Computed values

We ran r2SCAN on Ta substituting for Si at the (211) twin boundary in C11b MoSi2 (one solute atom per 0.85 nm²) (remark: not checked against measurements) and found that its free-surface minus interface segregation energy per solute atom (Rice-Wang, negative = embrittling), with the solute at its as-cleaved surface site is 1.41 eV, its change in ideal work of separation per area, solute remaining where cleavage leaves it is 0.26 J m⁻² and its FS segregation energy of the solute from a substitutional site in bulk MoSi2, solute remaining at the site exposed by cleavage (negative = bound) is -1.32 eV.

We ran r2SCAN on hydrogen at the coincidence-lattice interface of copper (111) with the nitrogen-terminated (0001) face of WC-type TaN (one impurity atom per 0.66 nm², near-coincidence match of 4:3 surface cells, in-plane rotation 30°, misfit accommodated by straining TaN -0.6% and -0.6%) (remark: this method missed its lab check; an idealized interface, with no sites tried inside the TaN; the fracture surfaces are metastable) and found that its Rice-Wang change in work of separation per solute atom, solute on the TaN fracture surface (negative if embrittling) is -1.09 eV and its change in ideal work of separation per unit area on solute segregation, solute remaining on the TaN surface is -0.26 J m⁻².

When W on the Ru site at the coincidence interface between RuAl(110) and O-terminated α-quartz SiO2(0001) (one impurity atom per 1.26 nm², near-coincidence match of 10:6 surface cells, in-plane rotation 0°, misfit accommodated by straining SiO2 1.1% and -1%) is calculated with r2SCAN (remark: this method missed its lab check; an idealized interface, with no sites tried inside the SiO2; the partner has distorted; may not be fully relaxed; the host has moments that may be an artifact; the interface was relaxed in a higher electronic state; the conductor would break within itself first; the fracture surfaces are metastable; the bare oxygen-rich face may have a lower form), the Rice-Wang change in work of separation per solute atom, solute on the RuAl fracture surface (negative if embrittling) is 0.23 eV and the change in ideal work of separation per unit area on solute segregation, solute remaining on the RuAl surface is 0.03 J m⁻².

We ran PBEsol on zirconium at the coincidence-lattice interface of rhodium (111) with the tantalum-terminated (0001) face of WC-type TaN (one impurity atom per 1.00 nm², near-coincidence match of 16:13 surface cells, in-plane rotation 13.9°, misfit accommodated by straining TaN 1.5% and 1.5%) (remark: the same calculation in r2SCAN missed its lab check; an idealized interface, with no sites tried inside the TaN; the conductor would break within itself first) and found that its effect of solute on work of separation, per solute atom, Rice-Wang (positive = cohesion-enhancing, negative = embrittling), Rh-side fracture surface carrying the solute is -0.46 eV.